DFT results

Crystal, Space group, Case, Method, Result
LaScCu2, P4/mmm, -, BEEF-vdW, average DOS within approximately ±0.2 eV of the Fermi level 0.941 states/eV per atom; Fermi velocity averaged over the Fermi surface 3.625 10⁵ m/s
ordered Ti0.5Zr1.5Ga, "Fmm2, orthorhombic", using the HfZr3Ga2 cell parameters, HSE06, average DOS within approximately ±0.2 eV of the Fermi level 0.865 states/eV per atom
CuRu2Sc3, "Cmmm, orthorhombic", -, rev-vdW-DF2, average DOS within approximately ±0.2 eV of the Fermi level 0.454 states/eV per atom
antiperovskite AlCGd3, -, "biaxial ε∥ = -3.6%, (001) plane", PBEsol+U, average DOS within approximately ±0.2 eV of the Fermi level 0.559 states/eV per atom; degree of spin polarisation around EF -20.20 %; largest local spin magnetic moment μ_spin 6.919 μ_B; ΔE vs. the undeformed cell 37.39 meV per atom; direction-averaged in-plane stress σip (positive for tension) -7.435 GPa
AsCa2Ge4P3, "Pm, monoclinic", -, HSE06, average DOS within approximately ±0.2 eV of the Fermi level 0.048 states/eV per atom
CHf2N2V, "Cm, monoclinic", using the Nb2VCN2 cell parameters, BLYP, average DOS within approximately ±0.2 eV of the Fermi level 0.664 states/eV per atom
AgAu3Zn4, "R-3m, rhombohedral", "+2.25% shear, axes [0001] and [11-20]", HSE03, average DOS within approximately ±0.2 eV of the Fermi level 0.222 states/eV per atom; ΔE vs. the undeformed cell 0.606 meV per atom; tangential stress 0.587 GPa
Au3AsTe4, I-42m, +1.5% biaxial strain in the (001) plane, r²SCAN, average DOS within approximately ±0.2 eV of the Fermi level 0.419 states/eV per atom; ΔE vs. the undeformed cell 1.609 meV per atom; direction-averaged in-plane stress σip (positive for tension) 0.538 GPa
NbTiC2, P4/mmm, -, HSE06, average DOS within approximately ±0.2 eV of the Fermi level 0.248 states/eV per atom; Fermi velocity averaged over the Fermi surface 8.037 10⁵ m/s
L12 Al3Nb, -, -, WC, average DOS within approximately ±0.2 eV of the Fermi level 0.551 states/eV per atom; Fermi velocity averaged over the Fermi surface 5.306 10⁵ m/s
Ag2Ga2LaMg, "P-3m1, trigonal", -, PBEsol, average DOS within approximately ±0.2 eV of the Fermi level 0.605 states/eV per atom; VRH shear modulus G 34.17 GPa; Hill-averaged Young's modulus 89.20 GPa; second-order elastic constant C11 142.1 GPa; second-order elastic constant C12 60.61 GPa; second-order elastic constant C13 48.60 GPa
Ba2CoO3, "Immm, orthorhombic", -, r²SCAN, average DOS within approximately ±0.2 eV of the Fermi level 0.319 states/eV per atom; degree of spin polarisation around EF -68.81 %
SnSiGe2, Fmm2, -, SOGGA, average DOS within approximately ±0.2 eV of the Fermi level 0.057 states/eV per atom
Au8TaTi, "Cmmm, orthorhombic", -, SOGGA, average DOS within approximately ±0.2 eV of the Fermi level 0.522 states/eV per atom
IrRu5W2, "Amm2, orthorhombic", -, SCAN, average DOS within approximately ±0.2 eV of the Fermi level 0.804 states/eV per atom
W4Cu, I4/mmm, -, LDA (VWN), average DOS within approximately ±0.2 eV of the Fermi level 0.873 states/eV per atom